- AuHfTiO5 [P-1, No. 2]: r2SCAN+U formation energy -2.69 eV per atom
- VO [C2/m], (010) surface: r²SCAN surface energy 1.31 J/m²
- Nd4Ru2O9 [P-4, No. 81]: r²SCAN (remark: 4f moments left out) largest atomic moment 1.60 μB, magnetisation 0.00 T, lead of parallel spins over the best other order -79 meV per magnetic atom
- PmScSiO5 [P4/nmm]: r²SCAN (remark: 4f levels left out) calculated least direct gap 2.81 eV